* KCoS₂ [I4̄2d]: r2SCAN linear response, Monte Carlo antiferromagnetic ordering temperature T_N from linear-response exchange parameters 280 K
* CuFeO(PO4) [C2/c], transition: Néel: r2SCAN linear response, Monte Carlo antiferromagnetic ordering temperature T_N from linear-response exchange parameters 249 K
* Ti2OI2 [I4/mmm]: r2SCAN linear response, Monte Carlo antiferromagnetic ordering temperature T_N from linear-response exchange parameters 421 K
* LiFeS2 [I-42d]: r2SCAN linear response, Monte Carlo antiferromagnetic ordering temperature T_N from linear-response exchange parameters 985 K
* Rb₂CoPdF₆ [P4/mmm]: r2SCAN linear response, Monte Carlo antiferromagnetic ordering temperature T_N from linear-response exchange parameters 526 K
* TlPdF₃ [Pm3̄m], transition: Néel: r2SCAN linear response, Monte Carlo antiferromagnetic ordering temperature T_N from linear-response exchange parameters 771 K
* PdO [Fm3̄m]: r2SCAN linear response, Monte Carlo antiferromagnetic ordering temperature T_N from linear-response exchange parameters 763 K
* V3O4 [I41md], transition: Néel: r2SCAN linear response, Monte Carlo antiferromagnetic ordering temperature T_N from linear-response exchange parameters 450 K
* CaOs₂O₆ [P3̄1m], transition: Néel: r2SCAN linear response, Monte Carlo antiferromagnetic ordering temperature T_N from linear-response exchange parameters 332 K
* ZnCoSe2 [I-42d], transition: Néel: r2SCAN linear response, Monte Carlo antiferromagnetic ordering temperature T_N from linear-response exchange parameters 223 K
* SrReO₃ [Pm3̄m]: r2SCAN linear response, Monte Carlo antiferromagnetic ordering temperature T_N from linear-response exchange parameters 1159 K
* K₂RhF₆ [P3̄m1]: r2SCAN linear response, Monte Carlo antiferromagnetic ordering temperature T_N from linear-response exchange parameters 4 K
* Mn₂PtTe₃I₂ [P6₃/mmc], transition: Néel: r2SCAN linear response, Monte Carlo antiferromagnetic ordering temperature T_N from linear-response exchange parameters 131 K
* Fe₂Ga₂GeN₅ [C2], transition: Néel: r2SCAN linear response, Monte Carlo antiferromagnetic ordering temperature T_N from linear-response exchange parameters 507 K
* Ni₄PdO₅ [I4/m]: r2SCAN linear response, Monte Carlo antiferromagnetic ordering temperature T_N from linear-response exchange parameters 486 K
* CsTcP [P4/nmm]: r2SCAN linear response, Monte Carlo antiferromagnetic ordering temperature T_N from linear-response exchange parameters 99 K
* CsFeO2 [I-42d]: r2SCAN linear response, Monte Carlo antiferromagnetic ordering temperature T_N from linear-response exchange parameters 1055 K
* infinite-layer LaNiO₂: r2SCAN linear response, Monte Carlo antiferromagnetic ordering temperature T_N from linear-response exchange parameters 248 K
* Cs₂Fe₂O₃Se [R32], transition: Néel: PBE+U linear response, Monte Carlo antiferromagnetic ordering temperature T_N from linear-response exchange parameters 918 K
* KLaCo₂O₅ [P4/mmm]: r2SCAN linear response, Monte Carlo antiferromagnetic ordering temperature T_N from linear-response exchange parameters 778 K
* K₂OsTaO₆ [P4/mmm], transition: Néel: r2SCAN linear response, Monte Carlo antiferromagnetic ordering temperature T_N from linear-response exchange parameters 651 K
* Cs₃Co₂Fe₃O₁₀ [I4̄2d]: r2SCAN linear response, Monte Carlo antiferromagnetic ordering temperature T_N from linear-response exchange parameters 1444 K
* PdRuF₆ [R3̄]: r2SCAN linear response, Monte Carlo antiferromagnetic ordering temperature T_N from linear-response exchange parameters 192 K
* BaFe₂As₂ [I4/mmm]: r2SCAN linear response, Monte Carlo antiferromagnetic ordering temperature T_N from linear-response exchange parameters 247 K; vs expt.: Néel temperature 138 K (spin density wave, Mössbauer spectroscopy)
* LaBi3Fe4O12 [Pm], transition: Néel: r2SCAN linear response, Monte Carlo antiferromagnetic ordering temperature T_N from linear-response exchange parameters 610 K
* Li₆Mn₂O₅ [C2], transition: Néel: r2SCAN linear response, Monte Carlo antiferromagnetic ordering temperature T_N from linear-response exchange parameters 308 K
* CoF3 [C2/c], transition: Néel: r2SCAN+U linear response, Monte Carlo antiferromagnetic ordering temperature T_N from linear-response exchange parameters 357 K; vs expt.: CoF3 (rhombohedral): Néel temperature 460 K (G-type)
* T-La₂CuO₄ [I4/mmm]: r2SCAN linear response, Monte Carlo antiferromagnetic ordering temperature T_N from linear-response exchange parameters 256 K; vs expt.: Néel temperature 325 K (K2NiF4 type)
* Ba₃CaRu₂O₉ [P3̄m1]: r2SCAN linear response, Monte Carlo antiferromagnetic ordering temperature T_N from linear-response exchange parameters 220 K
* Sr3AgNiO5 [Imm2]: r2SCAN linear response, Monte Carlo antiferromagnetic ordering temperature T_N from linear-response exchange parameters 29 K
* KPdF₃ [Pm3̄m], transition: Néel: r2SCAN linear response, Monte Carlo antiferromagnetic ordering temperature T_N from linear-response exchange parameters 818 K
* NaFeAs [P4/nmm]: r2SCAN linear response, Monte Carlo antiferromagnetic ordering temperature T_N from linear-response exchange parameters 166 K; vs expt.: Néel temperature 40 K (approximate, spin-density-wave order)